DFT results

SbSeI (antimony selenoiodide) (space group Pnma), temperature: 600 K
functional: r2SCAN+rVV10
lattice contribution to the thermal conductivity: 0.66 W/(m·K)
lattice contribution to thermal conductivity in the isotopically pure limit: 0.66 W/(m·K)
κ_L at 100 nm grain size: 0.60 W/(m·K)
thermal diffusivity of the lattice: 0.51 mm²/s
isochoric heat capacity Cv: 1.29 MJ/(m³ K)
heat-capacity-weighted anharmonic linewidth-to-frequency ratio in percent: 7.0